La4SOSe4 (space group Amm2) by LDA (remark: doubtful: the cell and its end members may not have kept one structure) -> energy of mixing from La2SSe2 and La2OSe2 in the Cmcm structure -24.26 meV/atom